r2SCAN run on cubic Gd2LiRu [#225] finished: absorption of a small sphere in water (400 to 700 nm) = 17 μm²/μm³, absorption of a small sphere in water (700 to 1350 nm) = 7.1 μm²/μm³
r²SCAN shifted to the HSE06 gap run on LaBi3Ti3O12 [Pc] finished: onset of direct absorption at 1 per μm = 4.22 eV, computed onset above band gap = 0.34 eV, onset of direct absorption at 10 per μm = 4.57 eV, direct absorption at 589 nm = 0.00 per μm, efficiency of an ideal solar cell 0.5 μm thick by direct absorption = 0.0 %
r2SCAN run on orthorhombic RuSiY2 [#38] finished: nearest neighbours (Ru–Si) = 2.43 Å, nearest neighbours (Y–Ru) = 2.92 Å, nearest neighbours (Y–Si) = 2.99 Å
r2SCAN run on hexagonal Ru3Si2Th [#191] finished: states at the Fermi level per eV per atom of its element (Th 6d) = 0.29, states at the Fermi level per eV per atom of its element (Th 5f) = 0.15, states at the Fermi level per eV per atom of its element (Ru 4d) = 0.69, states at the Fermi level per eV per atom of its element (Si 3p) = 0.17
r²SCAN+rVV10 run on triclinic C12H10Cl2NNaO5 [#2] finished: electron mass (at 3° from a) = 4.3 m_e, electron mass (at 3° from b) = 15 m_e
r2SCAN run on tetragonal LaNb2Os2 [#139] finished: nearest neighbours (Os–Os) = 2.60 Å, nearest neighbours (Nb–Os) = 2.61 Å, nearest neighbours (La–Os) = 3.40 Å
r2SCAN run on Cu4Au [Immm] finished: resistivity times mean free path along worst axis = 9.48 ×10⁻¹⁶ Ω m²
r2SCAN run on tetragonal BaF4O4Pd2Sr3 [#99] finished: field gradient Vzz (Ba) = -11.8 ×10²¹ V/m², field gradient's asymmetry (Ba) = 0.00, quadrupole coupling size (Ba) = 67.2 MHz, highest NQR line (Ba) = 33.6 MHz